With r²SCAN+rVV10//rev-vdW-DF2, we obtain for AlI3 adsorbed on Al/Sc-terminated Al3Sc(111) precovered with 8.6 Cl per nm² (1.16 nm² cell) (remark: the same calculation in rev-vdW-DF2 missed its lab check on clean surfaces; it binds differently on the clean surface) a ΔE_ads relative to the clean surface (positive = weaker adsorption) of 1.70 eV.
With RPBE//rev-vdW-DF2, we obtain for HI on Si-terminated IrSi(011) (cell axes b < a < c) pre-covered with 8.9 I/nm² (in-plane cell area 1.57 nm²) (remark: the same calculation in rev-vdW-DF2 missed its lab check on clean surfaces; an adsorbed state may be short-lived; it binds differently on the clean surface) a ΔE_ads relative to the clean surface (positive = weaker adsorption) of -0.01 eV.
With r²SCAN+rVV10//rev-vdW-DF2, we obtain for adsorbed O2 on Rh(211) with preadsorbed O at 7.5 atoms/nm² (in-plane cell area 1.07 nm²) (remark: the same calculation in rev-vdW-DF2 missed its lab check on clean surfaces; an adsorbed state may be short-lived; it may split as it lands; the slab's lower magnetic state isn't used) a ΔE_ads relative to the clean surface (positive = weaker adsorption) of 0.99 eV.
With optB88-vdW//rev-vdW-DF2, we obtain for BH2 adsorbed on Ir(111) precovered with 1.9 hfac per nm² (1.61 nm² cell, hfac: hexafluoroacetylacetonate) (remark: the same calculation in rev-vdW-DF2 missed its lab check on clean surfaces; the clean surface's cell may differ in width) a ΔE_ads relative to the clean surface (positive = weaker adsorption) of 0.07 eV.
With rev-vdW-DF2, we obtain for atomic H adsorbed on Ru(10-15) precovered with 2.4 Me-amd per nm² (1.69 nm² cell, Me-amd: N,N'-dimethylacetamidinate) (remark: this method missed its lab check on clean surfaces; the clean surface's cell may differ in width) a ΔE_ads relative to the clean surface (positive = weaker adsorption) of 0.05 eV.
Calculations on TaI5 adsorbed on H-precovered (17.2 nm⁻²) Al-terminated Al3Ta(110) (in-plane cell area 1.4 nm²) with r²SCAN+rVV10//rev-vdW-DF2 (remark: the same calculation in rev-vdW-DF2 missed its lab check on clean surfaces; the surface itself rearranges; it may split as it lands; an adsorbed state may be short-lived; the search may have missed a lower arrangement of the layer; may include a further rebuilding of the surface; it binds differently on the clean surface) yield a ΔE_ads relative to the clean surface (positive = weaker adsorption) of 0.70 eV.
With rev-vdW-DF2, we obtain for SiHI2 adsorbed on Ni-terminated δ-Ni2Si(100) (axes b < a < c) precovered with 2.9 CH2CHCH2 per nm² (in-plane cell area 1.05 nm²) (remark: this method missed its lab check on clean surfaces; the layer rearranges into a higher form than its reference, and a lower one may exist; an adsorbed state may be short-lived) a ΔE_ads relative to the clean surface (positive = weaker adsorption) of 1.05 eV.
Calculations on MoBr4 adsorbed on the H-precovered (7.3 nm⁻²), Si-terminated (112) surface of tetragonal MoSi2 (in-plane cell area 1.24 nm²) with RPBE//rev-vdW-DF2 (remark: the same calculation in rev-vdW-DF2 missed its lab check on clean surfaces; the surface itself rearranges; the layer rearranges into a higher form than its reference, and a lower one may exist; it may split as it lands) yield a ΔE_ads relative to the clean surface (positive = weaker adsorption) of 1.43 eV.
Calculations on Ni(iPr-dad)2 adsorbed on Al/Ni-terminated NiAl(110) precovered with 21.9 Ni per nm² (1.64 nm² cell, iPr-dad: 1,4-diisopropyl-1,4-diazabutadiene) with optB88-vdW//rev-vdW-DF2 (remark: the same calculation in rev-vdW-DF2 missed its lab check on clean surfaces; it binds differently on the clean surface) yield a ΔE_ads relative to the clean surface (positive = weaker adsorption) of -1.53 eV.
Calculations on SiH3 adsorbed on Co/Si-terminated CoSi(100) precovered with 2.6 acac per nm² (1.56 nm² cell, acac: acetylacetonate) with rev-vdW-DF2 (remark: this method missed its lab check on clean surfaces; the clean surface's cell may differ in width) yield a ΔE_ads relative to the clean surface (positive = weaker adsorption) of 0.86 eV.
With r²SCAN+rVV10//rev-vdW-DF2, we obtain for MoOCl4 adsorbed on the Mo(321) surface precovered with 7.2 × 10^14 CH3/cm² (in-plane cell area 1.11 nm²) (remark: the same calculation in rev-vdW-DF2 missed its lab check on clean surfaces; the layer rearranges into a higher form than its reference, and a lower one may exist; it may split as it lands; the search may have missed a lower arrangement of the layer) a ΔE_ads relative to the clean surface (positive = weaker adsorption) of 3.79 eV.
Calculations on SiH2I* on iPr-amd-precovered Si-terminated CoSi2(111) (1.3 iPr-amd per nm²) (1.49 nm² cell, iPr-amd: N,N'-diisopropylacetamidinate) with RPBE//rev-vdW-DF2 (remark: the same calculation in rev-vdW-DF2 missed its lab check on clean surfaces; the clean surface's cell may differ in width) yield a ΔE_ads relative to the clean surface (positive = weaker adsorption) of 0.79 eV.